Computed values

Crystal  System  Functional  Remark  Result
OH-terminated wz-CoO(0001), 5.7 bridge-bonded OH per nm², a model for cobalt's native oxide  reaction O-H* + HfCl4 → O-HfCl3* + HCl at a full inhibitor layer of acetic acid (bound by AcOH + OH* → C2H3O2* + H2O; 5.7 per nm²), less one molecule per cell,, 1.40 nm² cell, gas at 10 Pa  transition-state theory on HSE06-D3(BJ)//r2SCAN+rVV10  not checked against measurements; from a constrained structure, not a true saddle; the products lie above the transition state; with estimated vibrations  Arrhenius activation energy of the reaction from the adsorbed state (250 °C) 0.94 eV; log10 of the rate constant of the reaction from the adsorbed state in s⁻¹ (250 °C) 4.0; log10 of the reaction probability per collision (250 °C) 0.0
one Li atom on free-standing monolayer 1T-PtSe2 with one Se vacancy in the upper face  -  r2SCAN+rVV10  not checked against measurements  barrier to pass through the sheet from where it lands (from above) 1.18 eV; barrier to pass through the sheet from where it lands (from below) 1.04 eV
methylated amorphous SiO2 with 2.8 Si-CH3/nm² and 1.4 OH/nm² (model of SiOCH)  reaction O-H* + Ru(chd)(CO)3 → O-Ru(CO)3(chd·H)* (Ru(chd)(CO)3 = tricarbonyl(1,3-cyclohexadiene)ruthenium) at a full inhibitor layer of acetic acid (bound by AcOH + OH* → C2H3O2* + H2O; 0.7 per nm²), 1.45 nm² cell  HSE06-D3(BJ)//r2SCAN+rVV10  not checked against measurements; one patch of a glass that a learned potential made; the slab may have a lower form  reaction energy (from the separated reactants to the adsorbed products) 1.96 eV
Ti(0001) with 0.8 Cl/nm² on the terrace  etch step *TiCl2 + *Cl → TiCl3(g) (the Ti is an adatom, and takes Cl from the terrace), 1.19 nm² cell  RPBE//r2SCAN+rVV10  not checked against measurements; its electronic state is in doubt; other bonds change too; r2SCAN+rVV10's magnetism here may be an artefact; the open-shell product is less sure  reaction energy (to the separated products) 3.61 eV; desorption energy of the gaseous product 3.44 eV; desorption energy of the gaseous product (from its lowest adsorbed form found) 3.36 eV